Calculated properties

| formula | space group | system | theory | remark | result |
|---|---|---|---|---|---|
| amorphous InGaZnO4 with 6.9 OH per nm² | - | reaction O-H* + Sn(OMe)4 → O-Sn(OMe)3* + MeOH (first ligand exchange), 1.16 nm² cell | r2SCAN+rVV10 | this method missed its lab check on barriers; one patch of a glass that a learned potential made | activation barrier (from the adsorbed state) 0.50 eV; transition-state energy (relative to the separated reactants) -2.64 eV; reverse barrier (from the adsorbed products) 0.28 eV; overall barrier (largest rise from any state to a later one, desorption included) 1.20 eV |
| In on Al's site near the interface of Al2O3 on As-terminated In0.5Ga0.5As(001) | - | 0.2 Å into the amorphous Al2O3 from interface 1, the upper As-terminated (001) face of In0.5Ga0.5As against Al2O3, at a site bonded to 1 As + 4 O | r2SCAN | one site in one model; one charge is only metastable; the glass itself may hold the carrier; includes a wider rearrangement of the stack; not converged with the cell's size; the same calculation in HSE06 missed its lab check | transition level above valence band of In0.5Ga0.5As (0/-1) 0.25 eV; transition level above valence band of In0.5Ga0.5As (-1/-2) 0.46 eV |
| the reaction CH3OH* → CH3* + OH* on Mo(110) precovered with 2.3 (Cp) per nm² | - | 1.75 nm² cell | r2SCAN+rVV10//rev-vdW-DF2 | not checked against measurements | reaction energy (each species adsorbed separately) -2.06 eV |
| c-BN:S (F-43m) with S_N on 1.56% of N sites, 1.3×10²¹ cm⁻³ | - | periodic neutral impurities, r2SCAN lattice of the undoped host, spin-orbit coupling neglected | HSE06 on r2SCAN geometries | not checked against measurements | band velocity relative to the undoped band's (corrected for the array's band folding, at the Fermi surface) 0.99; spectral weight kept by the unfolded band (at the Fermi surface) 97 %; share of the band on S (at the Fermi surface) 5.0 %; share of the band on the replaced atom before doping (at the Fermi surface) 0.6 % |
| clean Si(001)-2×1, strained by +3.0% in its plane | - | neutral C atom on Si's site, in-plane supercell area of 2.51 nm² | RPBE//r2SCAN+rVV10 | r2SCAN+rVV10 missed its lab check; a bare dimer is flat rather than buckled in some state; on this stretched face a flat dimer may be lower | segregation energy from the ninth atomic layer to the top atomic layer (negative if favourable) -1.11 eV; segregation energy from the ninth atomic layer to the second atomic layer (negative if favourable) -0.58 eV; segregation energy from the ninth atomic layer to the third atomic layer (between the dimer rows) (negative if favourable) 0.40 eV; segregation energy from the ninth atomic layer to the third atomic layer (under a dimer row) (negative if favourable) -0.58 eV; segregation energy from the ninth atomic layer to the fourth atomic layer (between the dimer rows) (negative if favourable) 0.35 eV; segregation energy from the ninth atomic layer to the fourth atomic layer (under a dimer row) (negative if favourable) -0.81 eV |
| protolytic cleavage of a ligand from Al(CH₃)₂Cl by CH₃CH(CH₃)OH yielding Al(CH₃CH(CH₃)O)(CH₃)Cl and CH₄ in the gas phase | - | - | ωB97X-D3(BJ) | - | activation entropy at 298 K and 1 bar (from separated reactants, singlet path) -186.5 J/(mol K); zero-point contribution to the activation enthalpy (from separated reactants, singlet path) -3.6 kJ/mol |
| amorphous SiOCN with 11 at.% H (Si₄₀O₄₀N₁₈C₁₀H₁₄ model) | - | reaction Si-C + HCl → Si-Cl + H-C of one molecule with one Si-C bond, attack on Si bonded to 3 O and 1 C, cleaving one 1.98 Å bond to C that carries 2 H and 2 Si, at 101°, 102° and 140° to that bond, site chosen for low TS energy | r2SCAN on r2SCAN+rVV10 geometries | the same calculation in r2SCAN+rVV10 missed its lab check on reaction energies; the glass is a bond-switching model; includes a lasting rearrangement of the glass | reaction energy (from the free gas and the empty glass, negative if favourable) -2.49 eV |
| gaseous Ru(MeCp)(NH2) | - | name: amido(methylcyclopentadienyl)ruthenium | G0W0@ωB97X-D3(BJ)//ωB97X-D3(BJ) | not checked against measurements | binding energy of occupied level 19 (counted from the highest, with levels of like energy grouped) 23.9 eV; binding energy of occupied level 20 (counted from the highest, with levels of like energy grouped) 25.0 eV; binding energy of occupied level 21 (counted from the highest, with levels of like energy grouped) 26.9 eV |
| MoP | P-6m2 | Cl trapped at a vacancy of Mo, Cl next to 2 Mo and 6 P, including the vacancy's formation, Cl taken from Cl2 gas, removed Mo referred to the pure element | r2SCAN+rVV10 on rescaled r2SCAN geometries | not checked against measurements | solution energy (without zero-point energy) 5.02 eV; solution energy (with zero-point energy from r2SCAN) 5.06 eV |
| aqueous cleavage of the Si-O bond of Si(CH3)2-O in the ring Si(CH3)2O(SiH2O) (a cluster model of a low-k organosilicate) by F⁻ | - | associative attack at 1 molar etchant, with 3 more water molecules included explicitly | B3LYP-D4/C-PCM | this method missed its lab check | Gibbs energy rise at 25 °C (between the two points that set ωB97M-V's barrier) 39.8 kJ/mol |
| bare NiSi(010), in the setting Pnma, whose b is the shortest axis | - | recoil ejection of Ni from the surface, kick along the outward normal to the Ni atom, which has 3 Ni-Ni and 4 Ni-Si bonds to the surface and lies 0.03 Å below the highest atom, 1.13 nm² cell at 0 K, one trajectory after a recoil of 7.637 eV | r2SCAN molecular dynamics | - | kinetic energy of the Ni along the normal (at 109.9 fs) 0.93 eV; kinetic energy of the Ni along the normal (at 141.7 fs) 0.54 eV; kinetic energy of the Ni along the normal (at 185.42 fs) 0.25 eV |
| fluorinated monoclinic HfO2(-111), with 18.3 F per nm² | - | reaction HfH2* + 2 F* → Hf vacancy + HfH2F2(g) at a top Hf atom (originally bonded to 6 F; already out on the surface, 6.3 Å from its lattice site), in a rebuilt form of the surface, 1.31 nm² cell | HSE06-D3(BJ)//r2SCAN+rVV10 | not checked against measurements; includes a rearrangement of the surface; the surface has many rebuilt forms, and lower ones may exist; the surface is metastable, as it has a lower form | desorption energy of the etch product 2.54 eV |